Simulation summary

Formula  Space group  System  Functional  Result
Zr3Te2  I4/mmm  -  MS-PBEl  density of states within about 0.2 eV of the Fermi level 0.512 states/eV per atom
ScZr4TiGe4  No. 83  -  HISS+SOC  density of states within about 0.2 eV of the Fermi level 0.538 states/eV per atom
SnHfMoS6  No. 156  at 2 gigapascals  OFR2  density of states within about 0.2 eV of the Fermi level 0.200 states/eV per atom
Ca6In2O  Fm-3m  -1% biaxial strain in the (110) plane  r²SCAN+D3(BJ)-ATM  density of states within about 0.2 eV of the Fermi level 0.996 states/eV per atom; energy relative to the unstrained cell 1.388 meV/atom; mean in-plane stress, positive in tension -0.842 GPa
CePdAs2  P4/nmm  -  hybrid DFT (HSE06)  density of states within about 0.2 eV of the Fermi level 0.601 states/eV per atom
Fe3Si2  No. 166  -  DFT (PBEsol)  density of states within about 0.2 eV of the Fermi level 0.736 states/eV per atom; spin polarisation near the Fermi level -52.52 %; largest spin moment on one atom 1.574 μB
Ta2TiMo5  No. 139  -  DFT (PBEsol)  density of states within about 0.2 eV of the Fermi level 0.664 states/eV per atom; shear modulus (Hill average) 85.46 GPa; Young's modulus (Hill average) 229.3 GPa; elastic constant C11 347.4 GPa; elastic constant C12 212.4 GPa; elastic constant C13 161.7 GPa
ZrW2TaSi4  No. 12  -  DFT (PBEsol)  density of states within about 0.2 eV of the Fermi level 0.591 states/eV per atom
NbInF3  Pm-3m  -  DFT (PBEsol)  density of states within about 0.2 eV of the Fermi level 1.221 states/eV per atom
Zr2TaCu3  No. 123  -  DFT-LDA  density of states within about 0.2 eV of the Fermi level 0.995 states/eV per atom
ZnRhSi2  No. 129  under uniaxial strain of +1.5% in the [010] direction  hybrid DFT (HSE06)  density of states within about 0.2 eV of the Fermi level 0.242 states/eV per atom; energy relative to the unstrained cell 0.433 meV/atom; uniaxial stress, positive in tension 0.191 GPa
Zr4TaC5  I4/m  -  AM05  density of states within about 0.2 eV of the Fermi level 0.208 states/eV per atom
MnPd2Al4  No. 166  -  DFT (r2SCAN)  density of states within about 0.2 eV of the Fermi level 0.336 states/eV per atom; spin polarisation near the Fermi level 7.59 %; largest spin moment on one atom 3.663 μB
CoTi2Si2  No. 12  -  r²SCAN+rVV10  density of states within about 0.2 eV of the Fermi level 0.722 states/eV per atom
Zn2GaMg  No. 51  -  DFT (r2SCAN)  density of states within about 0.2 eV of the Fermi level 0.294 states/eV per atom
Hf2Ti2IrCu  P4/mmm  -  WC  density of states within about 0.2 eV of the Fermi level 0.485 states/eV per atom